DFT results

MnCu4Te4 (No. 121)
functional: DFT (r2SCAN)
energy of formation: -0.18 eV per atom